Formula, Symmetry, System, Method, Remark, Result
AlSc, "Pm-3m, No. 221", "isolated [111] nanowire with a diameter of 0.77 nm, made, 14 atoms per unit cell, composition Al7Sc7", r²SCAN, "partly reconstructed from the ideal cut; magnetic here, unlike the bulk, perhaps spuriously", largest local magnetic moment on any atom 0.51 Bohr magnetons; minimum local magnetic moment (negative if antiparallel to the largest) -0.50 Bohr magnetons; signed sum of atomic magnetic moments in the 14-atom cell 0.33 Bohr magnetons
Fe, Im-3m, "cleavage through a sheet of Si on Fe sites in the (100) plane, 3.22 Si per nm² or 1 per 4 primitive cells of the plane, neutral cell, cut between atomic planes 1.39 Å apart", GGA-PBEsol, -, largest site magnetic moment with the two halves moved rigidly far apart 2.89 Bohr magnetons
TiAl, P4/mmm, "free-standing 1.28 nm diameter [100] nanowire, indices of the four-atom cell, 32 atoms per repeat, as Al16Ti16", PBEsol on rescaled r2SCAN geometries, -, largest local magnetic moment on any atom 0.98 Bohr magnetons; minimum local magnetic moment (negative if antiparallel to the largest) -0.75 Bohr magnetons; signed sum of atomic magnetic moments in the 32-atom cell 0.24 Bohr magnetons
AlNb3, "Pm-3n, No. 223", "isolated [100] nanowire with a diameter of 0.59 nm, made, 8 atoms per unit cell, composition Al2Nb6", r²SCAN, "magnetic here, unlike the bulk, perhaps spuriously; functionals differ widely on its moments; another spin state competes", largest local magnetic moment on any atom 0.47 Bohr magnetons; minimum local magnetic moment (negative if antiparallel to the largest) -0.01 Bohr magnetons; signed sum of atomic magnetic moments in the 8-atom cell 0.91 Bohr magnetons
AlN, "P63mc, No. 186", "cleavage along a (10-10) plane doped with Sn at Al sites, wurtzite, 1.62 Sn atoms/nm² (1 per 4 primitive surface cells), charge-neutral supercell, cleaved across an interlayer spacing of 1.79 Å, both faces terminated by Al and N", r²SCAN, -, largest site magnetic moment with the two halves moved rigidly far apart 0.23 Bohr magnetons
Re, "P63/mmc, No. 194", "isolated [10-10] nanowire with a diameter of 1.05 nm, made, periodic cell containing 28 atoms", PBEsol on rescaled r2SCAN geometries, functionals differ widely on its moments, largest local magnetic moment on any atom 0.00 Bohr magnetons
TiAl3, "I4/mmm, No. 139", "isolated [001] nanowire with a diameter of 0.75 nm, made, D0_22, 24-atom repeat unit (Al18Ti6)", RPBE on rescaled r2SCAN geometries, partly reconstructed from the ideal cut, largest local magnetic moment on any atom 1.24 Bohr magnetons; minimum local magnetic moment (negative if antiparallel to the largest) -1.18 Bohr magnetons; signed sum of atomic magnetic moments in the 24-atom cell 1.87 Bohr magnetons
Ni, Fm-3m, "free-standing 1 nm diameter [100] nanowire, 26 atoms per repeat", GGA-PBEsol, a lower magnetic state may have been missed, largest local magnetic moment on any atom 0.78 Bohr magnetons; minimum local magnetic moment (negative if antiparallel to the largest) 0.65 Bohr magnetons; signed sum of atomic magnetic moments in the 26-atom cell 18.20 Bohr magnetons
HfAl3, "I4/mmm, No. 139", "isolated [001] nanowire with a diameter of 0.44 nm, made, D0_22, 8-atom repeat unit (Al6Hf2)", PBEsol on rescaled r2SCAN geometries, partly reconstructed from the ideal cut, largest local magnetic moment on any atom 0.14 Bohr magnetons; minimum local magnetic moment (negative if antiparallel to the largest) 0.00 Bohr magnetons; signed sum of atomic magnetic moments in the 8-atom cell 0.38 Bohr magnetons
Al3Os2, "I4/mmm, No. 139", "isolated [110] nanowire with a diameter of 1.18 nm, made, 35 atoms per unit cell, composition Al21Os14", RPBE on rescaled r2SCAN geometries, "partly reconstructed from the ideal cut; its moments gain little, and may vanish with more k-points", largest local magnetic moment on any atom 0.55 Bohr magnetons; minimum local magnetic moment (negative if antiparallel to the largest) 0.00 Bohr magnetons; signed sum of atomic magnetic moments in the 35-atom cell 1.01 Bohr magnetons
TaP, "I41md, No. 109", "substrate-free layer, 3.04 nm thick, parallel to the (112) plane, 28 atomic planes, top and bottom surfaces differ, upper one terminated by Ta", PBEsol on rescaled r2SCAN geometries, functionals differ widely on its moments, largest local magnetic moment on any atom 0.00 Bohr magnetons
TaAs, "I41md, No. 109", "isolated [100] nanowire with a diameter of 1.86 nm, made, 54 atoms per unit cell, composition Ta27As27", PBEsol on rescaled r2SCAN geometries, partly reconstructed from the ideal cut, largest local magnetic moment on any atom 0.40 Bohr magnetons; minimum local magnetic moment (negative if antiparallel to the largest) -0.06 Bohr magnetons; signed sum of atomic magnetic moments in the 54-atom cell 0.38 Bohr magnetons
TaN, P-6m2, "cleavage through a sheet of Al on Ta sites in the (10-10) plane, WC-type structure, 2.95 Al per nm² or 1 per 4 primitive cells of the plane, neutral cell, cut between atomic planes 1.70 Å apart, with N outermost on one side and Ta on the other", r²SCAN, r2SCAN probably overstates the clean faces' magnetism, maximum local magnetic moment at a rigid opening of 0.45 Å 0.38 Bohr magnetons; maximum local magnetic moment at a rigid opening of 0.5 Å 0.39 Bohr magnetons; maximum local magnetic moment at a rigid opening of 0.65 Å 0.41 Bohr magnetons; maximum local magnetic moment at a rigid opening of 1.4 Å 0.46 Bohr magnetons; maximum local magnetic moment at a rigid opening of 2.2 Å 0.57 Bohr magnetons; largest site magnetic moment with the two halves moved rigidly far apart 0.48 Bohr magnetons
Ru2Al3, I4/mmm, "free-standing 0.75 nm diameter [100] nanowire, 10 atoms per repeat, as Al6Ru4", RPBE on rescaled r2SCAN geometries, functionals differ widely on its moments, largest local magnetic moment on any atom 0.33 Bohr magnetons; minimum local magnetic moment (negative if antiparallel to the largest) -0.06 Bohr magnetons; signed sum of atomic magnetic moments in the 10-atom cell 0.51 Bohr magnetons
VSi2, "P6222, No. 180", "substrate-free layer, 1.05 nm thick, parallel to the (0001) plane, thickness of 5 atomic planes", r²SCAN, "magnetic here, unlike the bulk, perhaps spuriously", largest local magnetic moment on any atom 1.46 Bohr magnetons; minimum local magnetic moment (negative if antiparallel to the largest) -0.02 Bohr magnetons; signed sum of atomic magnetic moments in the 15-atom cell 3.39 Bohr magnetons
TiSi2, "Cmcm, No. 63", "isolated [001] nanowire with a diameter of 0.45 nm, made, 4 atoms per unit cell, composition TiSi3", PBEsol on rescaled r2SCAN geometries, partly reconstructed from the ideal cut, largest local magnetic moment on any atom 1.35 Bohr magnetons; minimum local magnetic moment (negative if antiparallel to the largest) -0.03 Bohr magnetons; signed sum of atomic magnetic moments in the 4-atom cell 1.32 Bohr magnetons
OsSi, Pm-3m, "free-standing 0.44 nm diameter [111] nanowire, 6 atoms per repeat, as Os3Si3", PBEsol on rescaled r2SCAN geometries, -, largest local magnetic moment on any atom 0.63 Bohr magnetons; minimum local magnetic moment (negative if antiparallel to the largest) -0.03 Bohr magnetons; signed sum of atomic magnetic moments in the 6-atom cell 1.78 Bohr magnetons
AlMo3, "Pm-3n, No. 223", "substrate-free layer, 0.61 nm thick, parallel to the (110) plane, 7-atomic-layer slab, Mo-terminated on both sides, unrelaxed spacing of 0.87 Å to the subsurface Al layer", r²SCAN, "magnetic here, unlike the bulk, perhaps spuriously; functionals differ widely on its moments", largest local magnetic moment on any atom 0.63 Bohr magnetons; minimum local magnetic moment (negative if antiparallel to the largest) -0.03 Bohr magnetons; signed sum of atomic magnetic moments in the 14-atom cell 2.98 Bohr magnetons
Co, "P63/mmc, No. 194", "substrate-free layer, 1.19 nm thick, parallel to the (0001) plane, 6 layers of atoms, upper face decorated with ordered oxygen adatoms at an areal density of 9.6 nm⁻²", GGA-PBEsol, -, largest local magnetic moment on any atom 1.71 Bohr magnetons; minimum local magnetic moment (negative if antiparallel to the largest) 0.06 Bohr magnetons; signed sum of atomic magnetic moments in the 13-atom cell 18.69 Bohr magnetons
ZrN, "Fm-3m, No. 225", "cleavage along the (210) plane, separated between two adjacent mixed Zr–N layers, originally 1.03 Å apart", r²SCAN, r2SCAN probably overstates the clean faces' magnetism, maximum local magnetic moment at a rigid opening of 1.9 Å 0.11 Bohr magnetons; maximum local magnetic moment at a rigid opening of 2.6 Å 0.13 Bohr magnetons; maximum local magnetic moment at a rigid opening of 3.6 Å 0.13 Bohr magnetons; largest site magnetic moment with the two halves moved rigidly far apart 0.12 Bohr magnetons
TaC, "Fm-3m, No. 225", "isolated [110] nanowire with a diameter of 0.6 nm, made, 8 atoms per unit cell, composition Ta4C4", RPBE on rescaled r2SCAN geometries, -, largest local magnetic moment on any atom 0.31 Bohr magnetons; minimum local magnetic moment (negative if antiparallel to the largest) -0.31 Bohr magnetons; signed sum of atomic magnetic moments in the 8-atom cell 0.00 Bohr magnetons
MoP, P-6m2, "free-standing 1.13 nm thick (11-20) film, 7 atomic layers, with 5.6 O atoms/nm² adsorbed in an ordered layer on the top face", r²SCAN, "magnetic here, unlike the bulk, perhaps spuriously; functionals differ widely on its moments", largest local magnetic moment on any atom 1.30 Bohr magnetons; minimum local magnetic moment (negative if antiparallel to the largest) -0.03 Bohr magnetons; signed sum of atomic magnetic moments in the 15-atom cell 1.36 Bohr magnetons
Ru, P63/mmc, "cleavage through a sheet of Co on Ru sites in the (0001) plane, 7.9 Co per nm² or 1 per 2 primitive cells of the plane, neutral cell, cut between atomic planes 2.13 Å apart", r²SCAN, -, maximum local magnetic moment at a rigid opening of 0.25 Å 1.86 Bohr magnetons; maximum local magnetic moment at a rigid opening of 0.45 Å 1.95 Bohr magnetons; maximum local magnetic moment at a rigid opening of 0.57 Å 1.98 Bohr magnetons; maximum local magnetic moment at a rigid opening of 0.65 Å 2.00 Bohr magnetons; maximum local magnetic moment at a rigid opening of 0.9 Å 2.03 Bohr magnetons; maximum local magnetic moment at a rigid opening of 1.4 Å 2.03 Bohr magnetons